{"compound": "Rb₃Cd₂Br₃Cl₄", "space_group": "Immm, #71", "method": "r2SCAN+rVV10", "mean electron mass [electron masses]": 0.45}
{"compound": "C₄H₃BrClN₃", "space_group": "P2₁/c, #14", "method": "r2SCAN+rVV10", "mean electron mass [electron masses]": 3.80}
{"compound": "TlLu(CO₃)₂", "space_group": "C2/c, #15", "method": "r2SCAN meta-GGA", "mean electron mass [electron masses]": 1.20}
{"compound": "CaMg₃₀FeO₃₂", "space_group": "P4/mmm, #123", "method": "r2SCAN+U", "mean electron mass [electron masses]": 2.40}
{"compound": "Na₃InCr₂Se₆", "space_group": "C2/m, #12", "method": "r2SCAN meta-GGA", "mean electron mass [electron masses]": 1.60}
{"compound": "C18H28Br2O2", "space_group": "P-1", "method": "r2SCAN+rVV10", "mean electron mass [electron masses]": 7.50}
{"compound": "K₃ReClF₆", "space_group": "P4/mbm, #127", "method": "r2SCAN meta-GGA", "mean electron mass [electron masses]": 23.00}
{"compound": "Ca₂U₂O₇", "space_group": "P1̄, #2", "method": "r2SCAN+U", "mean electron mass [electron masses]": 2.50}
{"compound": "CsKMoSe4", "space_group": "P21/m", "method": "r2SCAN+rVV10", "mean electron mass [electron masses]": 2.10}
{"compound": "MnAl2SeS3", "space_group": "P1", "method": "r2SCAN meta-GGA", "mean electron mass [electron masses]": 1.70}
{"compound": "Ba₈Mn₈O₂₁", "space_group": "Pm, #6", "method": "r2SCAN+U", "mean electron mass [electron masses]": 15.00}
{"compound": "NaAg₂SeCl₈", "space_group": "P2/m, #10", "method": "r2SCAN+rVV10", "mean electron mass [electron masses]": 7.00}